First-principles data

monoclinic S3 Sb4 Se3 in No. 6
functional: PBE+D3(BJ)
me*: 0.45 m_0

Ruddlesden-Popper Sr2TiO4 in No. 139, +2% biaxial strain in (110), no Poisson relaxation
functional: DFT-PBE
remark: doubtful
me*: 0.65 m_0

Ba2ScNbO6 in P4/mmm, +3% uniaxial strain along [110]
functional: revTPSS
remark: doubtful
me*: 0.43 m_0

monoclinic Os1 Sb1 Se1 in No. 14, under biaxial strain of +2.4% in the (001) plane
functional: PW91
remark: doubtful
me*: 0.61 m_0

monoclinic Ba1 O1 Se1 Zn1 in No. 6, under biaxial strain of +3% in the (001) plane
functional: PW91
me*: 0.38 m_0

24R-SiC in R3m, +1% biaxial strain in the (0001) plane, other dimensions held
functional: GFN1-xTB (tight binding)
me*: 0.59 m_0
experimental value: unstrained SiC (α, P63mc): electron mass = 0.6 m_e (averaged effective mass)

BaAg2HfTe4 in Cmm2, at 4 GPa
functional: DFT-PBEsol
me*: 0.31 m_0

tetragonal Ba2 O6 Sn1 Zr1 in No. 123, under biaxial strain of +1.2% in the (110) plane
functional: DFT-PBEsol
me*: 0.39 m_0

tetragonal Ba1 O1 in No. 129
functional: DFT (LDA)
me*: 0.71 m_0
experimental value: Ba1 O1 (phase not stated): electron mass = 0.86 m_e (500 to 700 K, polaron, Hall mobility)

tetragonal Br2 Cs1 F1 Pb1 in No. 123
functional: DFT (LDA)
me*: 0.20 m_0

Rb2KInF6 in Fm-3m
functional: DFT-r2SCAN
me*: 0.56 m_0

trigonal Hg1 Mg3 S2 Se2 in No. 156
functional: DFT-PBE
me*: 0.17 m_0

orthorhombic Ga2 Lu1 O6 Y1 in No. 44
functional: DFT-r2SCAN
me*: 0.43 m_0

monoclinic Cd1 Mn1 Te2 in No. 8, applied [100]–[010] shear of +0.75%
functional: DFT-PBEsol
remark: doubtful
me*: 1.21 m_0

tetragonal Cd4 S1 Se1 Te2 in No. 111
functional: DFT (LDA)
me*: 0.04 m_0

KInP2S7 in C2
functional: DFT-PBEsol
me*: 1.33 m_0